Formula; System; Theory; Remark; Result
polar orthorhombic (Pca21) Hf0.5Zr0.5O2 with Zn on 3.12% of the cation sites and compensating vacancies on 1.56% of the O sites; biaxially strained (-2%) (111) film, single Zr16Hf15ZnO63 SQS, coherent polarization reversal, O-crossing path through Pbcm (cation planes traversed); DFT-PBEsol; "the same calculation in r2SCAN+rVV10 missed its lab check; real films switch at far lower fields"; "forward intrinsic coercive field (maximum-slope estimate from the switching path) 15.3 MV/cm; backward intrinsic coercive field (maximum-slope estimate from the switching path) 15.6 MV/cm"
InGaZnO4 (amorphous, surface OH: 6.9 nm⁻²); "band of the O-H stretch of hydrogen-bonded OH bonded to two Zn (mixed with the O-H stretch of hydrogen-bonded OH bonded to In and Zn; one mode per cell) at the reacting site before the step O-H* + O-SiH2(NEt2)* → (O)2SiH2* + HNEt2 (earlier: SiH2(NEt2)2 binds at O-H and loses NEt2 as HNEt2), computational cell 1.2 nm² in area"; r²SCAN+rVV10; "such values missed their lab check in r2SCAN+rVV10; one small patch, and a learned potential made the glass; rough for a hydrogen-bonded group"; anharmonic vibrational frequency in the Morse approximation 3449 cm^-1